Calculated properties

[TASK] an As vacancy with added Cl near the interface of Al2O3 on As-terminated In0.5Ga0.5As(001), 1.1 Å into the In0.5Ga0.5As from interface 1, the upper As-terminated (001) face of In0.5Ga0.5As against Al2O3 (remark: one site in one model; includes a wider rearrangement of the stack; its depth differs with its charge; the same calculation in HSE06 missed its lab check): energy of the +2/0 transition level relative to the valence-band edge of In0.5Ga0.5As = 0.56 eV